Calculations on Hf2VSi2Ge (Cmmm) with PBEsol yield a density of states within about 0.2 eV of the Fermi level of 0.734 states/eV per atom, a shear modulus (Hill average) of 40.70 GPa, a Young's modulus (Hill average) of 111.1 GPa, a Poisson's ratio (Hill average) of 0.365, a longitudinal speed of sound in a polycrystal of 4.525 km/s and a transverse speed of sound in a polycrystal of 2.084 km/s.

Calculations on HfAg2Zn (Fm-3m) with HISS yield a density of states within about 0.2 eV of the Fermi level of 0.298 states/eV per atom, a mean Fermi velocity of 7.637 10⁵ m/s, a shear modulus (Hill average) of 30.54 GPa, a Young's modulus (Hill average) of 84.49 GPa, an elastic constant C11 of 131.5 GPa and an elastic constant C12 of 115.2 GPa.

With LDA, we obtain for Zr2Ga (I4/mcm) a density of states within about 0.2 eV of the Fermi level of 1.040 states/eV per atom.

With LDA, we obtain for Ti2PtSi2 (Immm) a density of states within about 0.2 eV of the Fermi level of 0.669 states/eV per atom.

With HSE06, we obtain for Ti3TaN (Pm-3m) a density of states within about 0.2 eV of the Fermi level of 0.353 states/eV per atom.

With rev-vdW-DF2, we obtain for NbPt2 (I4/mmm) a density of states within about 0.2 eV of the Fermi level of 0.473 states/eV per atom and a mean Fermi velocity of 4.711 10⁵ m/s.

With r²SCAN, we obtain for MoGe (P4/nmm) a density of states within about 0.2 eV of the Fermi level of 0.279 states/eV per atom, a mean Fermi velocity of 4.750 10⁵ m/s, a shear modulus (Hill average) of 129.4 GPa, a Young's modulus (Hill average) of 319.0 GPa, an elastic constant C11 of 318.3 GPa and an elastic constant C12 of 144.0 GPa.

Calculations on cadmium selenide (Fm-3m) (-2% biaxial strain in the (001) plane) with r²SCAN yield a density of states within about 0.2 eV of the Fermi level of 0.135 states/eV per atom, an energy relative to the unstrained cell of 8.833 meV/atom and a mean in-plane stress, positive in tension of -3.037 GPa.

With LDA, we obtain for Sn3InO (Pm-3m) (+2% biaxial strain in the (001) plane, other dimensions held) a density of states within about 0.2 eV of the Fermi level of 0.387 states/eV per atom, an energy relative to the unstrained cell of 8.036 meV/atom and a mean in-plane stress, positive in tension of 2.951 GPa.

With v2-sregTM, we obtain for ZrSi2CGe2 (Imm2) (+3% biaxial strain in the (100) plane, other dimensions held) a density of states within about 0.2 eV of the Fermi level of 0.305 states/eV per atom.

With WC, we obtain for Sc4CS3 (I4/mmm) a density of states within about 0.2 eV of the Fermi level of 0.370 states/eV per atom.

Calculations on Ti4MoRu3 (P4/mmm) with rVV10 yield a density of states within about 0.2 eV of the Fermi level of 0.625 states/eV per atom.

With r²SCAN, we obtain for La2Bi (I4/mmm) a density of states within about 0.2 eV of the Fermi level of 1.252 states/eV per atom.

With r²SCAN, we obtain for MgZrAg (P4/nmm) a density of states within about 0.2 eV of the Fermi level of 0.339 states/eV per atom, a Drude plasma energy (mean over directions) of 4.817 eV, a Drude plasma energy (in the basal plane) of 5.105 eV, a Drude plasma energy (along c) of 4.183 eV, a resistivity times mean free path, ρλ (mean over directions) of 16.36 10⁻¹⁶ Ω m² and a resistivity times mean free path, ρλ (in the basal plane) of 15.16 10⁻¹⁶ Ω m².

Calculations on ZrTi2Pd (P4/mmm) with r²SCAN yield a density of states within about 0.2 eV of the Fermi level of 0.961 states/eV per atom, a mean Fermi velocity of 2.863 10⁵ m/s, a Drude plasma energy (mean over directions) of 3.842 eV, a Drude plasma energy (in the basal plane) of 4.185 eV, a Drude plasma energy (along c) of 3.043 eV and a resistivity times mean free path, ρλ (mean over directions) of 11.61 10⁻¹⁶ Ω m².

With HSE06, we obtain for Sc5Co4Ni (P4/mmm) (+2.4% uniaxial strain along [100]) (remark: doubtful: the cells may be in different spin or electronic states, so their differences needn't come from the stated change) a density of states within about 0.2 eV of the Fermi level of 0.369 states/eV per atom, a spin polarisation near the Fermi level of 4.83 %, a largest spin moment on one atom of 1.515 μB and an energy relative to the unstrained cell of 5.571 meV/atom.

With r²SCAN, we obtain for ordered Sn0.3Si0.7 (I-4m2) (at 1 GPa) a density of states within about 0.2 eV of the Fermi level of 0.117 states/eV per atom.

Calculations on Sc2SiSe (R-3m) with HSE06 yield a density of states within about 0.2 eV of the Fermi level of 0.144 states/eV per atom.

With r2SCAN+SOC, we obtain for RhCu (P4/nmm) a density of states within about 0.2 eV of the Fermi level of 0.946 states/eV per atom and a mean Fermi velocity of 2.938 10⁵ m/s.

With r2SCAN-L, we obtain for PtCu3 (Pm-3m) (+2.4% biaxial strain in the (001) plane) a density of states within about 0.2 eV of the Fermi level of 0.439 states/eV per atom, a mean Fermi velocity of 6.009 10⁵ m/s, an energy relative to the unstrained cell of 5.925 meV/atom and a mean in-plane stress, positive in tension of 2.787 GPa.

Calculations on Sc2N (R-3m) with rVV10 yield a density of states within about 0.2 eV of the Fermi level of 0.702 states/eV per atom and a mean Fermi velocity of 2.820 10⁵ m/s.

With TM, we obtain for ZrTiNbN3 (Imm2) a density of states within about 0.2 eV of the Fermi level of 0.395 states/eV per atom.

With r²SCAN, we obtain for SrPd2Al3 (P6/mmm) (on the lattice of SrCu2Al3) a density of states within about 0.2 eV of the Fermi level of 0.555 states/eV per atom.

Calculations on LaCo2Ag (P4/mmm) with r2SCAN+SOC yield a density of states within about 0.2 eV of the Fermi level of 0.652 states/eV per atom, a largest spin moment on one atom of 1.059 μB and a largest orbital moment on one atom, in size of 0.062 μB.